We ran rev-vdW-DF2 on the reaction MoI* + H* → Mo* + HI* on Si-terminated hexagonal MoSi2(10-11) and found that its Mo-I distance in the transition state (breaking bond) is 4.60 Å, its I-H distance in the transition state (forming bond) is 1.65 Å, its magnitude of the transition state's imaginary frequency (rigid slab) is 115 cm-1, its net Bader charge on the adsorbate in the transition state is -0.01 e and its zero-point correction to the forward barrier is -0.06 eV.